Compound; Space group; Theory; Lowest optical phonon frequency at Γ (imaginary shown as negative) [cm^-1]
rhombohedral Cl12Cs4GeHf; No. 166; PET-OMat-S (machine-learned potential); 21.90
YPdAlO4; I4mm; MACE-MPA-0 (machine-learned potential); 120.4